{"compound": "Sc2O3", "space_group": "P-3m1", "system": "(0001) surface, 16.7 Å film", "method": "rigid-ion Morse (force field)", "γ_surf [J/m²]": 0.53}